Simulation summary

DFT-HSE06 predicts that PbFCl-type BaHBr has a calculated direct band gap of 4.18 eV.

DFT-HSE06 predicts that orthorhombic NaPbLaSe$_{3}$ in Cmcm has a calculated direct band gap of 1.71 eV, a calculated E$_{gap}$ with SO coupling of 1.18 eV, a ρ$_{calc}$ of 5.82 g/cc and an energy relative to competing phases of 9 meV/atom.

DFT-HSE06 predicts that orthorhombic Al$_{2}$SnO$_{4}$ in Ama2 has a calculated direct band gap of 4.68 eV.

DFT-HSE06 predicts that triclinic HgBeCl$_{3}$ in P$\bar{1}$ has a calculated direct band gap of 3.96 eV.

DFT-HSE06 predicts that rhombohedral PbF$_{3}$ in R$\bar{3}$ has a calculated direct band gap of 4.05 eV.

DFT-HSE06 gives ZnPtS2 in P42/mmc a calculated direct band gap of 2.60 eV and a calculated E$_{gap}$ with SO coupling of 1.80 eV.

DFT-HSE06 gives rhombohedral PbMgZn$_{2}$Te$_{4}$ in R3m a calculated direct band gap of 2.19 eV.

DFT-HSE06 predicts that cubic NaLuOsH$_{6}$ in F$\bar{4}$3m has a calculated direct band gap of 4.26 eV.